monoclinic Y2MnFeO6 in #14 by r2SCAN meta-GGA (remark: the magnetic order is undecided) -> magnetic moment 0.10 μB/atom
La2NiBi in Pnma by r2SCAN+rVV10 -> formation energy -0.78 eV/atom
NaY2I6 in P312 by HSE06 hybrid DFT -> calculated band gap 0.62 eV
orthorhombic V2Mo in #69 by r2SCAN meta-GGA -> magnetic moment 0.00 μB/atom
orthorhombic Li2Co2(SO4)3 in #23 by r2SCAN+U -> volume 12.9 Å³/atom
hexagonal Cs3SeS2 in #189 by HSE06 hybrid DFT -> calculated least direct gap 2.27 eV
Ba4Cu2HgZnO8 in I4/mmm by r2SCAN meta-GGA -> largest altermagnetic splitting 0.17 eV, mean altermagnetic splitting 0.038 eV, lead of the best altermagnetic order over the best other 4.5 meV per magnetic atom
orthorhombic Cs2AuCl4 in #65 by HSE06 hybrid DFT -> calculated band gap 1.70 eV
cubic Ba2CrOsO6 in #225 by DFT (PBE) -> formation energy -2.07 eV/atom
rhombohedral AlCrO3 in #161 by r2SCAN+U -> volume 9.1 Å³/atom
orthorhombic Rb2AgO2 in #71 by r2SCAN meta-GGA -> volume 19.0 Å³/atom
hexagonal Tb2TaB6 in #191 by DFT (PBE) -> volume 11.0 Å³/atom